First-principles data

## Pm-3m LaCd(111) on Fddd TiSi2(001)
r2SCAN+rVV10 results
work of separation: 2.23 J/m²
shortest distance across: 2.69 Å
contact potential: -1.12 eV

## amorphous SiO2/largely crystalline HfO2 with a mixed oxide layer of 50% Po and 50% Y at 3.6×10¹⁴ cations/cm²
DFT (r2SCAN) results
remark: a learned potential made the glass; this method failed its lab check
added thickness: 1.444 Å
energy per cation from its crystalline oxide: -0.100 eV

## niobium digermanide contact to CdZnTe2(110)
DFT (r2SCAN) results
interface energy: 1.52 J/m²

## 2L-MnBi2Se4
r2SCAN+rVV10 results
remark: this method failed a lab check: work of separation
work of separation: 0.294 J/m²

## a-SiO2 with a NiRe overlayer
r2SCAN with HSE06 band edges results
remark: a learned potential made the glass; doubtful
hole barrier: 5.015 eV

## Al0.75Ga0.25N/Al0.4375Ga0.5625N on GaN(0001)
HSE06 + spin-orbit coupling results
remark: this method failed a lab check: barrier for holes
hole barrier from the first layer into the second: -0.133 eV

## monolayer tin monosulfide supported on nickel ditelluride
r2SCAN+rVV10 with HSE06 band edges results
remark: this method failed a lab check: a barrier's change between two contacts, against spectra
electron barrier: 1.229 eV
hole barrier: 0.909 eV

## tetragonal barium titanate (100)/c-BN(100)
r2SCAN+rVV10 results
work of separation: 2.88 J/m²
shortest distance across: 1.37 Å